formula & symmetry & method & remark & result \\
\hline
Sc2In2AlN5 & R3m & mTASK & - & harmonic mean of the directional hole effective masses 0.538 m0 \\
Mg2Ta2O7 & C2/m & DFT-PBEsol & - & harmonic mean of the directional hole effective masses 1.603 m0; VRH shear modulus G 32.37 GPa; E$_{VRH}$ 88.25 GPa; Poisson's ratio from the Hill-averaged bulk and shear moduli 0.363; polycrystalline P-wave velocity 5.085 km/s \\
monoclinic MgCdSnSe$_2$S & Cm & r2SCAN+D3(BJ)-ATM & - & harmonic mean of the directional hole effective masses 0.475 m0; ΔE$_{mix}$ vs. P3m1 MgCdSnS$_3$ and P3m1 MgCdSnSe$_3$ 5.425 meV atom⁻¹ \\
rhombohedral KTlI$_2$ & R3m & r2SCAN+SOC & - & harmonic mean of the directional hole effective masses 1.484 m0 \\
rhombohedral SbInF$_6$ & R$\bar{3}$ & DFT (r2SCAN) & doubtful & harmonic mean of the directional hole effective masses 1.630 m0 \\
tetragonal NaMg$_2$GaO$_4$ & I$\bar{4}$2m & rSCAN & doubtful & harmonic mean of the directional hole effective masses 7.200 m0 \\
AlGa2PSb2 & I-4m2 & HLE17 & - & harmonic mean of the directional hole effective masses 0.133 m0 \\
CsO4I & I41/amd & DFT (LDA) & doubtful & harmonic mean of the directional hole effective masses 2.535 m0 \\
InGa5As6 & P3m1 & DFT (r2SCAN) & - & harmonic mean of the directional hole effective masses 0.131 m0 \\
cubic Zr$_4$Rh$_4$Bi$_3$Sb & P$\bar{4}$3m & DFT-PBEsol & - & harmonic mean of the directional hole effective masses 0.391 m0; VRH shear modulus G 59.80 GPa; E$_{VRH}$ 157.1 GPa; largest normal-mode wavenumber at the simulation cell's Brillouin-zone center 211.1 cm⁻¹; ΔE$_{mix}$ vs. F$\bar{4}$3m ZrRhSb and F$\bar{4}$3m ZrRhBi 1.442 meV atom⁻¹; Poisson's ratio from the Hill-averaged bulk and shear moduli 0.314 \\
monoclinic FrCs$_2$I$_3$F$_6$ & C2/m & r2SCAN+D4 & doubtful & harmonic mean of the directional hole effective masses 1.969 m0 \\
NaAg2AlF6 & R-3 & hybrid DFT (HSE06) & doubtful & harmonic mean of the directional hole effective masses 5.049 m0 \\
tetragonal AgAlSiTe$_4$ & I$\bar{4}$ & TASK & doubtful & harmonic mean of the directional hole effective masses 0.380 m0 \\
monoclinic MgCd$_3$S$_2$TeSe & Cm & rMGGAC & - & harmonic mean of the directional hole effective masses 0.486 m0 \\
tetragonal Li$_2$ZnSiTe$_4$ & I$\bar{4}$2m & optB88-vdW & doubtful & harmonic mean of the directional hole effective masses 0.929 m0 \\
monoclinic HfSn$_5$Se$_{12}$ & C2 & hybrid DFT (HSE06) & doubtful: it relaxed to a cell whose proportions differ from the given one's by over 8% & harmonic mean of the directional hole effective masses 1.859 m0 \\
rhombohedral Ba$_4$As$_2$HBr & R$\bar{3}$m & LDA (VWN) & - & harmonic mean of the directional hole effective masses 1.526 m0 \\
Sb1 Si1 Te3 & R-3 & r2SCAN+D3(BJ) & - & harmonic mean of the directional hole effective masses 0.687 m0 \\
SrZnO2 & P3121 & vdW-DF3-opt2 & - & harmonic mean of the directional hole effective masses 2.835 m0 \\
Sc5Al3N8 & P4mm & r2SCAN+D3(BJ)-ATM & - & harmonic mean of the directional hole effective masses 0.386 m0 \\
trigonal KLi$_5$Bi$_2$ & P3m1 & DFT (r2SCAN) & - & harmonic mean of the directional hole effective masses 0.409 m0 \\
monoclinic Cs$_2$Na$_2$MgZnO$_4$ & C2 & r2SCAN-L & doubtful & harmonic mean of the directional hole effective masses 2.167 m0 \\
monoclinic LiH$_2$I & P2$_1$/m & r2SCAN+D3(BJ) & doubtful & harmonic mean of the directional hole effective masses 0.750 m0 \\
rhombohedral Ir$_4$Bi$_4$SeS$_3$ & R3 & DFT-PBEsol & - & harmonic mean of the directional hole effective masses 0.376 m0; VRH shear modulus G 77.03 GPa; E$_{VRH}$ 195.9 GPa; largest normal-mode wavenumber at the simulation cell's Brillouin-zone center 319.9 cm⁻¹; ΔE$_{mix}$ vs. P213 IrBiSe and P213 IrBiS 7.865 meV atom⁻¹; Poisson's ratio from the Hill-averaged bulk and shear moduli 0.272 \\